Crystal & Space group & Theory & Maximum ρλ over the transport axes [×10⁻¹⁶ Ω m²] \\
\hline
SrCa$_3$ & C2/m, No. 12 & DFT-r2SCAN & 129 \\
BaSrZn$_2$ & Pmc2$_1$, No. 26 & DFT-r2SCAN & 174 \\